{"formula": "TiV2SiC4", "sg": "P3m1", "xc": "mBEEF", "theoretical Eg [eV]": 0.00}
{"formula": "Al3Ge", "sg": "Pm-3m", "xc": "PBEsol", "theoretical Eg [eV]": 0.00}